DFT results

| Compound | Symmetry | Method | Energy of mixing from Ca4Al6O13 and Sr4Al6O13 in the I-43m structure [meV/atom] |
|---|---|---|---|
| SrCa3Al6O13 | R3m | GGA-PBEsol | 2.690 |